Au2AsPO8 (space group C2) by PBEsol+D3(BJ) → reciprocal of the direction-averaged inverse hole effective mass 2.546 mₑ
Hf3S (space group I-4) by hybrid DFT (HSE06) → average DOS within approximately ±0.4 eV of the Fermi level 0.473 states/eV per atom
Sc2Co3Ga (space group P63/mmc), (10-10) surface, 12.9 Å film by HISS → magnetic moment per atom 0.65 μ_B/atom
(100)-oriented ordered SrSe0.8Te0.2 surface (space group I4/m), 9.9 Å thick layer by HSE12s+SOC → electron affinity χ 2.01 eV
(10-10)-oriented Hf2ZnC surface (space group P63/mmc), 11.2 Å thick layer by DFT (PBEsol) → calculated energy gap 0.00 eV
Ba2CaUO6 (space group P21/c), neutral barium on the uranium site (BaU), simulation box of 40 atoms by hybrid DFT (HSE06) → calculated widest DOS gap near the Fermi level EF 1.419 eV, calculated HOMO-LUMO gap 0.786 eV, net μ_spin per cell 4 μB, highest spin magnetic moment among all atomic sites 0.583 μB
(110)-oriented L21 ZrNi2Sn surface, 8.8 Å thick layer by BEEF-vdW → E_vac − EF 4.25 eV
(11-20)-oriented Cs2AgAuTe2 surface (space group P-6m2), 4.7 Å thick layer by DFT (r2SCAN) → electron affinity χ 1.59 eV